Calculated properties

compound, symmetry, method, formation energy from the elements [eV atom⁻¹]
CdHg2Te3, Cmc21, r2SCAN+rVV10, -0.3
CdO4Rh2, Fd-3m, PBEsol, -0.9
spinel MgS4Y2, -, r2SCAN, -2.2
Ge3P4, P-43m, r2SCAN+rVV10, 0.0
zircon O4ScV, -, r2SCAN, -3.1
hexagonal perovskite-related Ba7MoNb4O20, -, HSE06, -2.9
AsGe3P2, C2/m, rev-vdW-DF2, 0.0
hatchite (AgAs2PbS5Tl), -, r2SCAN+rVV10, -0.3
B2 LiMg, -, r2SCAN, -0.1
As4Be2GeSi, I-4, r2SCAN+rVV10, -0.3
GaAl3N4, Pm, r2SCAN, -1.4
Ag2BeS4Sn, I-42m, r2SCAN+rVV10, -0.5
Ag7Ga8LiO16, C2/m, r2SCANh, -1.5
GeSc2Zn16, R3m, r2SCAN, -0.2
Ag8MgAl7O16, P-3m1, r2SCANh, -2.1
Hf2N4Zr3, C2/m, r2SCAN, -1.7